N on O's site next to interstitial H in α-Al2O3 [R-3c] (charge +1, spin 1/2, about C1 symmetry, nucleus: Al with 5 O at 1.78 to 1.99 Å and 1 N at 2.22 Å, 2.22 Å from the atom with the most spin) was studied in r2SCAN on HSE06 geometries, where its ²⁷Al C$_Q$ equals 3.96 MHz and its Voronoi spin population of the atom equals 0.007 electrons. The boron-vacancy pair ($\mathrm{B_{Al}}$–$\mathrm{V_{Al}}$) in wurtzite aluminum nitride (charge 0, spin 3/2, about C1 symmetry, nucleus: Al with 4 N at 1.87 to 1.93 Å, 1.93 Å from the atom with the most spin) was studied in HSE06, where its ²⁷Al C$_Q$ equals 4.57 MHz, its asymmetry parameter η equals 0.46, its Voronoi spin population of the atom equals -0.002 electrons, its s-projected spin magnetization within the atom's PAW sphere equals -0.003 electrons, its local p-channel spin population (PAW-sphere projection) equals -0.005 electrons and its d-projected spin magnetization within the atom's PAW sphere equals 0.003 electrons.